Q: What does DFT-r2SCAN give for zircon-type bismuth vanadium tetraoxide?
A: The energy of formation is -2.1 eV per atom.

Q: What does r2SCAN+rVV10 give for NiTaRbAs2 (I-4m2, tetragonal)?
A: The energy of formation is -0.6 eV per atom.

Q: What does DFT-r2SCAN give for TlRuLa3 (Pm-3m, cubic)?
A: The energy of formation is -0.4 eV per atom.

Task: estimate the r2SCAN+U result for Fe2VO4 (vanadium ferrite) (C2/m, monoclinic).
Answer: energy of formation -1.9 eV per atom

Q: What does DFT-r2SCAN give for Cr4Si2N7 (P-3m1, trigonal)?
A: The energy of formation is -0.9 eV per atom.

Task: estimate the r2SCAN+rVV10 result for Tl2HgSb2Te5 (R3m).
Answer: energy of formation -0.2 eV per atom

Q: What does DFT-r2SCAN give for D019 Ir3W?
A: The energy of formation is -0.4 eV per atom.

Task: estimate the r2SCAN+rVV10 result for BiBS3 (P63).
Answer: energy of formation -0.4 eV per atom

Q: What does r2SCAN+U+rVV10 give for Ti2MnO4 (I41/a, tetragonal)?
A: The energy of formation is -2.9 eV per atom.

Q: What does DFT-r2SCAN give for CsMn4AsSe3 (Amm2)?
A: The energy of formation is -0.9 eV per atom.

Task: estimate the DFT-r2SCAN result for WTlLiO4 (F-43m, cubic).
Answer: energy of formation -2.0 eV per atom

Task: estimate the r2SCAN+rVV10 result for AlPd2NaO6 (P-31m, trigonal).
Answer: energy of formation -1.4 eV per atom